Simulation summary

| Compound | Symmetry | Case | Method | Remark | Result | experimental value |
|---|---|---|---|---|---|---|
| Sn2Si3C4Ge | P3m1 | (11-20) surface, 6.9 Å film | revPBE | - | CBM depth below vacuum 4.16 eV | - |
| Ni₂GeSi | #11 | (010) facet, 6.8 Å thick layer | DFT-PBEsol | - | nearest-neighbor distance averaged over all atoms 2.268 Å; geometric slab thickness excluding atomic radii 5.322 Å; shortest nearest-neighbor distance 2.239 Å | - |
| CsLi₂Cl₃ (cesium lithium chloride) | #63 | cadmium replacing lithium, 1 out of 8 | AM05 | doubtful: it includes the strain energy of another functional's geometry | energy of substitution 3.46 eV | - |
| Sb4SeS3I4 | Pm | - | PBE+D3 | - | volume 31.9 Å3/atom | - |
| Ruddlesden–Popper Sr3Ti2O7 | I4/mmm | neutral O vacancy (site 3 of 3), 24-atom cell | DFT-PBE | - | max. displacement of host atoms 0.166 Å | - |
| AlGa₃As₄ (aluminum gallium arsenide) | #8 | (010) facet, 9.9 Å thick layer | DFT-PBEsol | - | computed band gap 1.32 eV | Ga0.75Al0.25As (alloy, F-43m): band gap 1.81 eV (film, 300 K, direct, reflectivity) |
| Co-Cu compound CoCu | #59 | - | MEAM (force field) | - | bulk elastic modulus 164 GPa | - |
| Ru-Ir compound RuIr | #123 | - | DFT-PBE | doubtful | density of electronic states g(E) within roughly 0.4 eV on either side of the Fermi level 0.967 states/eV per atom; mixing energy relative to Ir and Ru in the Fm3̄m structure -74.36 meV/atom | - |